Relaxed structures from a DFT study of the reaction SiHCl3* → SiCl3* + H* on Si-terminated CoSi2(111) precovered with 3.6 CO per nm²

They can include metastable forms and reference structures, such as a clean host or a free molecule. Learned potentials proposed many of the starting structures, and made any amorphous part.

A slab (C4Co36O4Si72), relaxed in rev-vdW-DF2 with the first 54 atoms held:
116
Lattice="11.3475 0 0 -5.6737 9.8272 0 0 0 30" pbc="T T F"
Si 0 2.184 6
Si 3.783 2.184 6
Si 7.565 2.184 6
Si -1.891 5.46 6
Si 1.891 5.46 6
Si 5.674 5.46 6
Si -3.782 8.735 6
Si 0 8.735 6
Si 3.783 8.735 6
Co 1.891 1.092 6.772
Co 5.674 1.092 6.772
Co 9.456 1.092 6.772
Co 0 4.368 6.772
Co 3.783 4.368 6.772
Co 7.565 4.368 6.772
Co -1.891 7.643 6.772
Co 1.891 7.643 6.772
Co 5.674 7.643 6.772
Si 0 0 7.544
Si 3.783 0 7.544
Si 7.565 0 7.544
Si -1.891 3.276 7.544
Si 1.891 3.276 7.544
Si 5.674 3.276 7.544
Si -3.783 6.552 7.544
Si 0 6.552 7.544
Si 3.783 6.552 7.544
Si 1.891 1.092 9.088
Si 5.674 1.092 9.088
Si 9.456 1.092 9.088
Si 0 4.368 9.088
Si 3.783 4.368 9.088
Si 7.565 4.368 9.088
Si -1.891 7.643 9.088
Si 1.891 7.643 9.088
Si 5.674 7.643 9.088
Co 0 0 9.861
Co 3.783 0 9.861
Co 7.565 0 9.861
Co -1.891 3.276 9.861
Co 1.891 3.276 9.861
Co 5.674 3.276 9.861
Co -3.783 6.552 9.861
Co 0 6.552 9.861
Co 3.783 6.552 9.861
Si 0 2.184 10.633
Si 3.783 2.184 10.633
Si 7.565 2.184 10.633
Si -1.891 5.46 10.633
Si 1.891 5.46 10.633
Si 5.674 5.46 10.633
Si -3.782 8.735 10.633
Si 0 8.735 10.633
Si 3.783 8.735 10.633
Si 9.447 3.281 12.145
Si 7.557 0.021 12.161
Si 11.314 0.016 12.178
Si 1.861 3.297 12.178
Si 5.673 3.277 12.167
Si -0.023 6.548 12.161
Si -3.783 6.551 12.167
Si 3.766 6.561 12.188
Si -1.889 9.826 12.171
Co 3.769 2.193 12.909
Co 5.679 5.456 12.949
Co -3.797 8.742 12.909
Co 0.009 8.73 12.949
Co -0.033 2.203 13
Co 7.571 2.202 12.993
Co -1.904 5.445 12.993
Co 1.857 5.48 13.005
Co 3.748 8.755 13.005
Si 1.882 1.097 13.678
Si 5.655 1.099 13.678
Si 9.438 1.105 13.747
Si -0.021 4.377 13.747
Si 3.773 4.373 13.693
Si 7.55 4.376 13.716
Si 5.664 7.649 13.693
Si -1.907 7.657 13.678
Si 1.87 7.655 13.756
Si 3.758 2.171 15.171
Si 5.698 5.445 15.233
Si -3.784 8.762 15.171
Si -0.028 8.752 15.22
Si 0.002 2.183 15.28
Si 7.518 2.217 15.262
Si -1.943 5.484 15.261
Si 1.858 5.475 15.299
Si 3.752 8.757 15.299
Co 1.873 1.103 16.007
Co 5.649 1.103 16.003
Co 3.765 4.38 16.006
Co -1.913 7.659 16.003
Co 5.655 7.652 16.006
Co 9.433 1.103 16.379
Co -0.021 4.382 16.379
Co 7.546 4.379 16.361
Co 1.875 7.653 16.373
Si 7.444 0.058 16.646
Si 9.435 3.288 16.565
Si -0.11 6.627 16.645
Si 3.751 0.018 16.658
Si 1.988 3.222 16.674
Si 5.544 3.23 16.669
Si 3.865 6.504 16.65
Si -3.808 6.686 16.669
Si -5.579 9.771 16.674
C 9.479 1.054 18.124
C 0.043 4.367 18.124
C 7.496 4.408 18.106
C 1.94 7.615 18.119
O 9.495 1.041 19.285
O 0.062 4.36 19.286
O 7.487 4.414 19.268
O 1.969 7.598 19.28
